* NbS3Se3W2 (P3m1), neutral vacant W site (site 2 of 2), 36-atom cell, μi = μi(pure element): HSE06 (remark: doubtful: it includes the strain energy of another functional's geometry) formation energy 5.88 eV
* O4SbV (I41md), neutral vacant O site (next to 2 Sb and 1 V), 24-atom cell, μi = μi(pure element): PBEsol formation energy 2.50 eV
* sodium lithium gold bromide Na3LiAu4Br8 (R-3m): HSE06 (remark: doubtful) hole mass (harmonic mean over directions) 1.500 m_e
* hafnium titanium nitride Hf2TiN2 (C2/m): PET-MAD-S 1.6 (machine-learned potential) volume 13.0 Å³ per atom
* MoMnCo2 intermetallic (P4/mmm), neutral interstitial H, 32-atom host supercell: r2SCAN (remark: doubtful) density of states within about 0.4 eV of the Fermi level 0.675 states/eV per atom, spin polarisation near the Fermi level 4.99 %, net spin moment of the cell 1.075 μB, largest spin moment on one atom 3.239 μB
* indium bismuth oxide InBiO4 (P2/c): PBEsol+D3 calculated gap between filled and empty levels 0.000 eV
* La6AuGa intermetallic (C2/m), Zn-on-Ga substitution, substitution level 1/4: r2SCAN (remark: doubtful: the cells may differ in a second way, such as a distortion that only some of them made, so their differences needn't come from the stated change) lattice constant a 7.693 Å, lattice constant b 7.701 Å, lattice constant c 9.382 Å, mean distance from the doped site to its 8 nearest neighbours 3.226 Å, change in volume per atom 1.980 %
* Ca2Pd2Bi (P4/mbm), (100) surface, 3.9 Å film: PBEsol density of states within about 0.2 eV of the Fermi level 0.536 states/eV per atom